Compound  System  Method  Remark  Result
InCl3 adsorbed on bare monoclinic HfO2(-111)  coverage 0.76 per nm², intact  r2SCAN+rVV10  -  surface deformation energy 1.13 eV; adsorbate deformation energy 1.00 eV; adsorbate-surface interaction energy E_int at the adsorbed geometry -5.19 eV; E_ads,nl (nonlocal dispersion part of the adsorption energy) -0.51 eV; ΔZPE of adsorption 0.03 eV; maximum harmonic frequency of the adsorbate 372 cm⁻¹
α-cristobalite SiO2(101) with 4.9 single silanols per nm²  reaction O-SiH2(SiH3)* + H2O → O-SiH2(OH)* + SiH4 (co-reactant's ligand exchange; following O-H* + Si3H8 → O-SiH2(SiH3)* + SiH4; the grafted Si is bonded to one O of the surface), 1.63 nm² cell  transition-state theory on r2SCAN+rVV10  this method missed its lab check on barriers  log10 of the pseudo-first-order rate constant (s⁻¹) for reaction of a free site with the gas at 1 Torr and 100 °C -9.5; log10 of the pseudo-first-order rate constant (s⁻¹) for reaction of a free site with the gas at 1 Torr and 200 °C -7.3; log10 of the pseudo-first-order rate constant (s⁻¹) for reaction of a free site with the gas at 1 Torr and 300 °C -5.9; log10 of the pseudo-first-order rate constant (s⁻¹) for reaction of a free site with the gas at 1 Torr and 400 °C -4.9; base-10 log of the elementary-step rate constant, in s⁻¹, from the adsorbed initial state at 100 °C -7.8; base-10 log of the elementary-step rate constant, in s⁻¹, from the adsorbed initial state at 200 °C -3.8